kesterite ZnCu$_2$GeS$_4$, under biaxial strain of +1.5% in the (110) plane
functional: r²SCAN
volume per atom: 19 Å³ per atom

Pt$_4$Ir (I4/m, #87)
functional: SCAN
average DOS within approximately ±0.2 eV of the Fermi level: 1.332 states/eV per atom

GaAlZn$_3$CdNa$_2$Se$_8$ (P1, #1)
functional: GGA-PBEsol
volume per atom: 25 Å³ per atom

CuYS$_2$ (P3m1, #156)
functional: GGA-PBEsol
electron effective mass m*: 0.66 m0